NiSn₂ (space group Fm-3m, #225) was studied in r²SCAN, where its lattice constant a equals 6.222 Å, its mass density equals 8.166 g/cm3, its mean nearest-neighbour distance equals 2.694 Å and its average distance from Sn to its 4 nearest neighbors equals 2.694 Å.
Within r²SCAN, BaScCuS₃ (space group Cmcm, #63) is found to have a lattice constant a of 3.894 Å, a unit cell dimension b of 13.45 Å, a unit-cell edge length c of 9.805 Å, a mass density of 4.425 g/cm3 and a mean nearest-neighbour distance of 2.489 Å.